DFT results

Calculations on ZnIn₂S₂TeSe (P1, triclinic) with HSE06 yield a ΔH_f of -0.67 eV/atom.